gas-phase reaction GaH2(SiMe3) → GaH + SiHMe3 / ωB97M-V//PBE0-D3(BJ) (remark: not checked against measurements) / reaction enthalpy at 298 K: 53.8 kJ/mol / Gibbs energy of reaction at 298 K and 1 bar: 19 kJ/mol / Gibbs energy of reaction at 500 K and 1 bar: -5 kJ/mol / Gibbs energy of reaction at 700 K and 1 bar: -29 kJ/mol
amorphous In-Ga-Zn oxide (In:Ga:Zn = 3:1:2), O atom (bonded to 2 In and 1 Zn; to 3 In and 1 Zn without the defect; 2.70 Å from the defect) at an O vacancy holding two H (charge 0; as two H on metals; the missing O was bonded to 1 In, 1 Ga and 2 Zn; nearest metals Zn at 1.9 Å, Ga at 1.9 Å, Zn at 2.2 Å, In at 2.8 Å and Ga at 3.4 Å) / LAK on r²SCAN geometries (remark: such values missed their lab check; a learned potential made the glass) / quadrupole coupling C_Q of ¹⁷O: 5.41 MHz
ruthenium cluster (n = 3) on a bare monoclinic-phase HfO2(-111) substrate, most stable 3D or vertical isomer / r²SCAN+rVV10 / shortest Ru-Ru distance within the cluster: 2.34 Å / shortest distance to a surface O atom: 2.14 Å / net Bader charge on the cluster: 0.20 e / net Hirshfeld spin moment on the cluster: 5.8 μB / adhesion energy against the free cluster frozen in this shape (positive if bound): 4.66 eV
initially bare bixbyite In2O3(111), after adsorbing 6.8 HCl per nm², 1.78 nm² cell / r²SCAN+rVV10 (remark: a rebuilt layer, which a real surface needn't reach) / mean Bader charge before the modification (surface O bonded to 1 H of the added atoms): -1.26 e / mean Bader charge after the modification (surface O bonded to 1 H of the added atoms): -1.28 e / mean length of the intact back bonds to In before the modification (surface O bonded to 1 H of the added atoms): 2.152 Å / mean length of the intact back bonds to In after the modification (surface O bonded to 1 H of the added atoms): 2.209 Å
CH3CCHCCH(ads) on NiSi2(111) with Si termination / rev-vdW-DF2 (remark: this method missed its lab check) / formation energy (against CH4(g) and H2(g)): 5.43 eV
Al7BN8 (space group #8), Ta(Al), ordered alloy, Wyckoff 4b, NN: 4 N, d_avg = 1.90 Å, Δμ_i = 0 vs. pure elements / rev-vdW-DF2 with HSE06 band edges (remark: not checked against measurements) / formation energy with Fermi level in mid gap: 2.18 eV / most stable charge with Fermi level in mid gap: 2 e
gas-phase reaction BiH2(OtBu) → BiH + tBuOH / PBE0-D3(BJ) / magnitude of the transition state's imaginary frequency: 1476 cm-1 / Bi-H distance in the transition state (breaking bond): 1.872 Å / Bi-O distance in the transition state (breaking bond): 2.259 Å / O-H distance in the transition state (forming bond): 1.409 Å
dissociation of MgF2⁻ into MgF⁻ and F in the gas phase / ωB97M-V//ωB97X-D3(BJ) (remark: not checked against measurements) / dissociation energy at 0 K: 5.19 eV
non-crystalline In-Ga oxide of metal composition In:Ga = 3:1, O atom (bonded to 3 In and 1 Ga; to 3 In without the defect; 3.04 Å from the defect) at an O vacancy holding one H (charge -1; as H on metal; the missing O was bonded to 3 In and 1 Ga; nearest metals In at 2.1 Å, Ga at 2.2 Å, In at 2.5 Å, In at 2.7 Å and In at 3.7 Å) / HSE06 on r²SCAN geometries (remark: such values missed their lab check; a learned potential made the glass; it may ionize in a larger cell; metals trap two of the electrons, and in HSE06 such forms are almost never as stable as charge +1) / quadrupole coupling C_Q of ¹⁷O: -3.18 MHz
fcc Ir(111) / Mo-terminated A15 Mo3Si(001) junction, stack given from the bottom upwards, 15:4 matched surface cells, coherency strain up to 1.1%, azimuthal misorientation 14° between successive crystals' close-packed rows / GGA-PBEsol (remark: the same calculation in r2SCAN missed its lab check; an idealized interface) / work of adhesion (between the lower Ir and the upper Mo3Si): 5.67 J/m²
a-In–Ga–Zn–O with cation ratio In:Ga:Zn = 1:4:1, O atom (bonded to 3 Ga; to 1 In and 3 Ga without the defect; 3.33 Å from the defect) at interstitial H (charge -1; as a hydroxyl; nearest metals Ga at 2.6 Å, In at 2.7 Å, In at 2.8 Å, In at 2.9 Å and Zn at 2.9 Å) / r²SCAN (remark: not checked against measurements; a learned potential made the glass; metals trap two of the electrons, and in HSE06 such forms are almost never as stable as charge +1; includes a lasting rearrangement of the glass; without the cell's charged background, about 0.2 eV higher per unit of positive charge; with the core hole its sign may differ) / initial-state O 1s binding-energy shift (relative to its element's mean in the defect-free film): 0.44 eV / initial-state O 1s binding-energy shift (relative to the same atom without the defect): -0.09 eV
Br + Os system (two neutral atoms in free space), best candidate found for the electronic ground state / scalar-relativistic r²SCAN / energy of the next electron configuration found above the lowest (0.4 Å apart): 0.84 eV / energy of the next electron configuration found above the lowest (1 Å apart): 0.96 eV / energy of the next electron configuration found above the lowest (1.1 Å apart): 0.14 eV / energy of the next electron configuration found above the lowest (1.4 Å apart): 0.54 eV / energy of the next electron configuration found above the lowest (1.5 Å apart): 0.03 eV / energy of the next electron configuration found above the lowest (1.6 Å apart): 0.50 eV
amorphous InGaZnO4 (a-InGaZnO4), O atom (bonded to 2 Ga and 2 Zn; to 1 In, 2 Ga and 2 Zn without the defect; 2.69 Å from the defect) at an O vacancy holding one H (charge -1; as H on metal; the missing O was bonded to 1 In and 3 Ga; nearest metals Ga at 2.0 Å, Ga at 2.2 Å, Ga at 2.5 Å, In at 2.5 Å and In at 2.9 Å) / r²SCAN (remark: such values missed their lab check; a learned potential made the glass; metals trap two of the electrons, and in HSE06 such forms are almost never as stable as charge +1) / quadrupole coupling C_Q of ¹⁷O: -2.27 MHz / field-gradient asymmetry η: 0.32
aqueous-phase hydrolysis of the Ge-Si linkage by water in the GeH(SiH3)F-SiH3 cluster representing SiGe, neat H₂O, associative path, 3 added explicit H₂O / ωB97M-V/C-PCM//B3LYP-D4 (remark: this method missed its lab check; the change with temperature is unreliable; ωB97M-V's barriers for Ge and SiGe are far above those from measured etch rates) / log10 of the Eyring rate per bond in s⁻¹ (80 °C, in pure water): -14.7 / log10 of the Eyring rate per bond in s⁻¹ (160 °C, in pure water): -11.0
GaMe2Cl adsorbed on hydroxylated α-Al2O3(0001), with 15.3 bridging OH per nm², coverage 0.73 per nm², intact / ωB97M-V//r²SCAN+rVV10 (remark: not checked against measurements; counts from the monomer, though the vapour can be largely dimers) / adsorption energy (negative if bound): -1.48 eV
the gas-phase ligand exchange WF6 + Si2H6 → WHF5 + SiH3SiH2F / PBE0-D3(BJ)//ωB97X-D3(BJ) (remark: not checked against measurements) / reaction enthalpy at 298 K: 59.0 kJ/mol
the gas-phase dissociation InF3(NCMe) → InF2(NCMe) + F, NCMe: acetonitrile / B2GP-PLYP-D3(BJ)//ωB97X-D3(BJ) (remark: not checked against measurements) / bond dissociation energy at 0 K: 4.78 eV
CH4 adsorbed on bare Ti(0001), coverage 0.84 per nm², intact / r²SCAN+rVV10 (remark: the slab's magnetism is unchecked; the slab's magnetism is probably much exaggerated; some Bader basins are ill defined) / net Bader charge on the adsorbate: -0.05 e
otherwise H-covered Si(001)-2×1, strained by −3.0% in its plane, reaction Cl* + H* → HCl(g) (recombinative desorption) at the two atoms of one dimer (Si-Cl and Si-H), 2.22 nm² cell / rev-vdW-DF2//r²SCAN+rVV10 (remark: r2SCAN+rVV10 missed its lab check on barriers; the saddle may be that of another motion) / activation barrier: 2.52 eV / reverse barrier (from the adsorbed products): 0.02 eV / overall barrier (largest rise from any state to a later one, desorption included): 2.79 eV
amorphous Ga-Zn oxide (Ga:Zn = 1:2), Ga atom (with a share of the trapped electrons; neighbours O at 1.89, 1.89 and 1.98 Å; nearest metal Zn at 2.38 Å; 2.68 Å from the defect) at interstitial H (charge -1; as a hydroxyl; nearest metals Ga at 2.3 Å, Zn at 2.4 Å, Ga at 2.7 Å, Ga at 2.8 Å and Zn at 2.9 Å) / r²SCAN (remark: not checked against measurements; a learned potential made the glass; metals trap two of the electrons, and in HSE06 such forms are almost never as stable as charge +1; without the cell's charged background, about 0.2 eV higher per unit of positive charge; with the core hole its sign may differ) / initial-state Ga 1s binding-energy shift (relative to its element's mean in the defect-free film): -0.52 eV / initial-state Ga 1s binding-energy shift (relative to the same atom without the defect): -0.78 eV
reactant-side complex (gas-phase ligand exchange, GeCl4 + Al(C2H5)3 → GeCl3CH2CH3 + Al(C2H5)2Cl), in the singlet electronic state / ωB97X-D3(BJ) / Ge-Cl distance (bond that the reaction breaks): 2.14 Å / Ge-Cl Mayer bond order (bond that the reaction breaks): 0.98 / Al-C distance (bond that the reaction breaks): 1.97 Å / Al-C Mayer bond order (bond that the reaction breaks): 1.03 / Ge-C distance (bond that the reaction forms): 3.85 Å / Ge-C Mayer bond order (bond that the reaction forms): 0.00
chlorine-passivated germanium (001) surface with 2×1 periodicity, reaction H(g) + Cl* → HCl(g) (abstraction by a radical) at a surface Ge atom, 2.56 nm² simulation cell / r²SCAN+rVV10 (remark: not checked against measurements) / adsorption energy before reaction (negative if bound): -0.07 eV / reaction energy (from the separated reactants to the separated products): -0.93 eV / reaction energy (from the separated reactants to the adsorbed products, before desorption): -1.16 eV / desorption energy of the gaseous product: 0.24 eV
gaseous Si(GeH3)F3, name: trifluoro(germyl)silane / PBE0-D3(BJ)//ωB97X-D3(BJ) (remark: not checked against measurements) / adiabatic ionization energy: 10.27 eV / adiabatic electron affinity: 0.19 eV / anion vertical detachment energy: 1.76 eV
Ni replacing Ti at the (011) twin boundary in C54-phase TiSi2, Γ = 1/1.13 atoms/nm², orthorhombic axes labelled so that a < b < c / r²SCAN (remark: not checked against measurements) / segregation energy from a substitutional site in bulk TiSi2 (negative if bound) (most stable site): -0.10 eV